Simulation summary

Within rMS-RPBEl, the tetragonal ordered Ta0.8Nb0.2 (001) surface (space group No. 87) (11.5 Å slab) is found to have a near-Fermi-level density of states (DOS, window half-width ≈ 0.2 eV) of 1.079 states/eV per atom.
Within PBEsol+SOC, hexagonal UIrSn (space group No. 189) is found to have a near-Fermi-level density of states (DOS, window half-width ≈ 0.2 eV) of 1.674 states/eV per atom, a largest single-site spin moment (m_max) of 1.667 Bohr magnetons and a largest absolute orbital contribution to an atom's magnetic moment of 2.010 Bohr magnetons.